{"compound": "Cr3Si-type PtNb3", "system": "Ga_{Nb}, 1/24 substitution", "method": "r²SCAN", "ΔE_sub [eV]": -0.20}
{"compound": "TiS", "space_group": "P-6m2", "method": "SOGGA", "N(E) within ~0.4 eV of EF [states/eV per atom]": 0.335}
{"compound": "Bi2RbBr7", "space_group": "P-1", "method": "HISS", "computed Eg [eV]": 4.03}
{"compound": "Zn2Ni6Ge", "system": "(10-10)-oriented film, film thickness ~12 Å, plane indexed on the ordered lattice, Pt replacing the outermost Ni atoms", "method": "HSE06", "vacuum work function [eV]": 4.95}
{"compound": "macedonite (TiPbO3)", "system": "Re_{Pb}, 1/8 substitution", "method": "HSE06", "computed highest occupied to lowest unoccupied eigenvalue gap [eV]": 1.077, "total magnetic moment per cell [Bohr magnetons]": 3, "max. atomic spin moment ms [Bohr magnetons]": 1.582}
{"compound": "Fe13Si3", "space_group": "Pm-3m", "system": "neutral C interstitial, 32-atom cell", "method": "r²SCAN", "N(E) within ~0.4 eV of EF [states/eV per atom]": 0.651, "spin polarization around the Fermi energy [%]": -29.34, "total magnetic moment per cell [Bohr magnetons]": 54.67, "max. atomic spin moment ms [Bohr magnetons]": 2.652}
{"compound": "Ga4Si2SeS", "space_group": "I-4", "method": "vdW-DF-cx", "remark": "doubtful: it includes the strain energy of another functional's geometry", "ΔEf [eV per atom]": -0.27}
{"compound": "Ni3Cu2Ga", "space_group": "Cmmm", "system": "(100) surface, 11.0 Å film", "method": "r2SCAN+rVV10", "N(E) within ~0.2 eV of EF [states/eV per atom]": 0.568}
{"compound": "Sn3Si8C3", "space_group": "Cm", "method": "MS-PBEl", "N(E) within ~0.4 eV of EF [states/eV per atom]": 0.179}
{"compound": "InAgSO", "space_group": "P2/m", "method": "SevenNet-l3i5 (machine-learned potential)", "remark": "doubtful: the cell and its end members may not have kept one structure", "excess enthalpy over a mechanical mixture of R-3m AgInO2 and R-3m AgInS2 [meV per atom]": 96.10}
{"compound": "La2OSe2", "space_group": "Cmc21", "method": "r²SCAN", "cell volume per atom [Å3/atom]": 25.7}
{"compound": "Ga6Se5S", "space_group": "Cm", "method": "HSE06+D3(BJ)", "computed minimum vertical band gap [eV]": 1.967, "reciprocal of the direction-averaged inverse hole effective mass [m0]": 0.351}
{"compound": "LuBiO3", "space_group": "Pnma", "system": "Ti substituting for Bi, 25% Ti", "method": "r²SCAN", "total magnetic moment per cell [Bohr magnetons]": 1, "max. atomic spin moment ms [Bohr magnetons]": 0.143}
{"compound": "SnSbTe3", "space_group": "P21/m", "system": "Si substituting for Sb, 1 in 8", "method": "r²SCAN", "N(E) within ~0.4 eV of EF [states/eV per atom]": 0.398}
{"compound": "AuBa2Te2F2", "space_group": "P-4m2", "system": "V_{F}× (site 1 of 2), 28-atom supercell", "method": "HSE06", "N(E) within ~0.4 eV of EF [states/eV per atom]": 0.374}
{"compound": "ZnCsAs", "space_group": "C2/m", "system": "Si_{As}, 1/12 substitution", "method": "r²SCAN", "cell parameter a [Å]": 14.65, "b-axis length [Å]": 4.171, "unit-cell edge length c [Å]": 6.758, "average distance from the impurity site to the 3 nearest atoms [Å]": 2.430, "volumetric strain based on volume per atom [%]": 0.179}